First-principles data

Compound	Functional	O chemisorption energy at 1/4 ML [eV]	Differential O adsorption energy from 1/4 to 1/2 ML [eV]	Adsorption energy of oxygen on increasing the coverage from 1/2 to 1 ML [eV]	O–surface stretching frequency at 1/4 ML [cm^-1]
O adlayer on a monolayer Ti film on the Au(111) substrate	PET-MAD (a learned potential)	-6.93	-6.90	-6.13	446